Calculations on In3GaBr3 (Pm-3m, No. 221) with PET-OMat-S (machine-learned potential) yield an average volume per atom of 30.8 Å^3/atom.